Formula	Case	Functional	Remark	Result
Ir(111) with a terrace Br density of 3.9 per nm²	etch step *IrBr + *Br → IrBr2(g) (the Ir is an adatom, and takes Br from the terrace), 1.02 nm² surface cell	rev-vdW-DF2//r2SCAN+rVV10	not checked against measurements; its electronic state is in doubt; the open-shell product is less sure	Ea,overall (largest rise from any state to a later one, incl. desorption) 4.69 eV
a-InGaZnO4 surface, OH coverage 6.9 nm⁻²	reaction O-H* + Ta(NtBu)(NEt2)3 → O-Ta(NtBu)(NEt2)2* + HNEt2 (first ligand exchange), 1.16 nm² surface cell	rev-vdW-DF2//r2SCAN+rVV10	r2SCAN+rVV10 missed its lab check on barriers; crowded by its periodic images; includes a rearrangement after desorption; one patch of a glass that a learned potential made	Ea,overall incl. desorption (largest energy increase from any state to a later one) 0.22 eV
Ru(0001) with 1.0 F per nm² on its terrace	etch step *RuF4 + *F → RuF5(g) (the Ru is an adatom, and takes F from the terrace), 1.01 nm² cell	r2SCAN+rVV10	not checked against measurements; other bonds change too; the open-shell product is less sure	Ea,overall (largest rise from any state to a later one, incl. desorption) 5.24 eV
carbon in-diffusion at Mo(110)	1.8 C atoms per nm², from the lowest-energy adsorption site to the lowest-energy subsurface site at depth ≤ 2.15 Å	RPBE on rescaled rev-vdW-DF2 geometries	-	energy barrier for the entire pathway, neglecting zero-point vibrational energy 1.67 eV